First-principles data

1. [Ag(C₂H₇NO)(OH)] dissolved in water, linear, singlet, ligand bound by 1 amine N, protonated at alcohol O; ligand, in any protonation state: ethanolamine: B3LYP-D4/C-PCM with no outer waters distance from the Ag center to the coordinated amine nitrogen 2.143 angstrom, Ag–O distance to the hydroxido ligand 2.076 angstrom